Simulation summary

- 2,2,6,6-tetramethyl-3,5-heptanedione (enol) adsorbed on α-cristobalite SiO2(101) with 2.4 OSiMe3 and 2.4 OH per nm², coverage 0.61 per nm², intact: r2SCAN+rVV10 (remark: one of several forms of this termination) shortest hydrogen bond (O-H···O, from the surface's H to the acceptor) 1.73 Å, largest change in C-C bond length on adsorption 0.013 Å, largest change in O-H bond length on adsorption -0.011 Å
- CO2 on the 2×1 Si(100) surface, each dimer half OH- and half H-terminated, with the OH ends all on one side of the row, coverage 0.85 per nm², intact: r2SCAN+rVV10 (remark: at best metastable, as a reacted form is lower in r2SCAN+rVV10) shortest hydrogen bond (O-H···O, from the surface's H to the acceptor) 1.98 Å, largest change in C-O bond length on adsorption 0.005 Å
- tBuCOOH adsorbed on β-Si3N4(0001) with 6.0 NH2 and 6.0 NH per nm², coverage 0.67 per nm², intact: r2SCAN+rVV10 shortest hydrogen bond (O-H···N, from the adsorbate's H to the acceptor) 1.58 Å, largest change in O-H bond length on adsorption 0.077 Å, largest change in C-O bond length on adsorption -0.035 Å
- V(NMe2)4 adsorbed on hydroxylated α-Al2O3(0001), with 15.3 bridging OH per nm², coverage 0.73 per nm², intact: r2SCAN+rVV10 shortest hydrogen bond (O-H···N, from the surface's H to the acceptor) 2.27 Å, largest change in V-N bond length on adsorption 0.025 Å, largest change in C-N bond length on adsorption 0.010 Å